Computed values

tetragonal Hf2Si (I4/mcm, No. 140), 0.2 at.% excess Si by r2SCAN + dilute-defect thermodynamics (remark: this method missed its lab check on diffusion in compounds; a lower path may exist) => effective activation energy at 300 °C of diffusion by the Hf interstitial, formation plus migration (along c) 9.09 eV